DFT results

Q: What does a tunnelling model on HSE06 + SOC give for substitutional Ga at Ge site 15, coordinated by 6 Ti, 1 Ge and 1 Si, on the film side of the a-Ti$_{0.50}$(Si,Ge)0.50/Si$_{0.5}$Ge$_{0.5}$ interface (wide sample 3)?
A: The log10 of the specific contact resistivity in Ω·cm² is -8.82.